First-principles data

compound, space group, system, method, remark, result
Al8Mo3, #12, "antisite mixing between the sublattices, long-range order parameter 0.75, where 1 is ordered and 0 random", LDA on PBEsol geometries, "a cell changed shape, which a film might not allow", DOS at E_F 0.38 states/(eV atom); total energy per atom referenced to the perfect lattice 0.141 eV atom⁻¹
NiSi, Pnma, "free-standing 0.64 nm diameter [100] nanowire, 14 atoms per repeat, as Ni7Si7", PBEsol on rescaled r2SCAN geometries, partly reconstructed from the ideal cut; functionals differ widely on its moments, DOS at E_F 0.974 states/(eV atom)
Ir, #225, "N atoms dispersed at random in the lattice interstices, 5.8 per 100 lattice sites", r2SCAN on PBEsol geometries, -, DOS at E_F 0.88 states/(eV atom)
CoSi, P213, "randomly placed C atoms on Si sites, 6.2 per 100 lattice sites, or 12% of the Si sites", LDA on PBEsol geometries, -, DOS at E_F 0.24 states/(eV atom)
Al, #225, "freestanding 0.69 nm (111) film, 3 atomic layers, with 7.3 F atoms/nm² adsorbed in an ordered layer on the top face", RPBE on rescaled r2SCAN geometries, partly reconstructed from the ideal cut, DOS at E_F per conductor atom 0.468 states/(eV atom)
Cu, #225, "free-standing wire, 0.63 nm across and running along [110],, 7 atoms per repeat", RPBE on rescaled r2SCAN geometries, -, DOS at E_F 0.477 states/(eV atom)
MoP, #187, "freestanding 1.68 nm (10-10) film, 12 atomic layers, unlike faces with the top one P-terminated", PBEsol + non-self-consistent spin-orbit coupling on rescaled r2SCAN geometries, -, DOS at E_F 0.519 states/(eV atom)
NiSi2, #225, "antisite mixing between the sublattices, long-range order parameter 0.74, where 1 is ordered and 0 random", LDA on PBEsol geometries, -, DOS at E_F 0.31 states/(eV atom); total energy per atom referenced to the perfect lattice 0.130 eV atom⁻¹
HfN, #225, "randomly distributed S_N substitutional defects, 12.0 per 100 lattice sites, or 24% of the N sites", LDA on PBEsol geometries, -, DOS at E_F 0.34 states/(eV atom)
Rh, Fm-3m, "randomly placed interstitial C atoms, 12.0 per 100 lattice sites", r2SCAN on PBEsol geometries, -, DOS at E_F 1.4 states/(eV atom)
ZrN, Fm-3m, "free-standing 0.49 nm thick (110) film, 3 atomic layers", RPBE on rescaled r2SCAN geometries, -, DOS at E_F 0.478 states/(eV atom)
Al3Ta, #139, "antisite mixing between the sublattices, D022 structure, long-range order parameter 0.00, where 1 is ordered and 0 random", LDA on PBEsol geometries, "a cell changed shape, which a film might not allow", DOS at E_F 0.48 states/(eV atom); total energy per atom referenced to the perfect lattice 0.221 eV atom⁻¹
PdSi, #62, "randomly distributed Si_Pd substitutional defects, 6.2 per 100 lattice sites, or 12% of the Pd sites", LDA on PBEsol geometries, "a cell changed shape, which a film might not allow", DOS at E_F 0.33 states/(eV atom)
WSi2, I4/mmm, "randomly placed Si vacancies, 5.8 per 100 lattice sites, or 9% of the Si sites", LDA on PBEsol geometries, -, DOS at E_F 0.40 states/(eV atom)
TiSi2, #70, "freestanding 0.62 nm (010) film, with a the shortest axis and c the longest, 9 atomic layers, both faces Si-terminated and cut 0.72 Å above the next Ti layer, with 4.9 Cl atoms/nm² adsorbed in an ordered layer on the top face", RPBE on rescaled r2SCAN geometries, -, DOS at E_F per conductor atom 0.356 states/(eV atom)
RuAl, Pm-3m, "free-standing 0.82 nm diameter [100] nanowire, 12 atoms per repeat, as Al6Ru6", DFT-r2SCAN, "magnetic here, unlike the bulk, perhaps spuriously; functionals differ widely on its moments", DOS at E_F 0.483 states/(eV atom)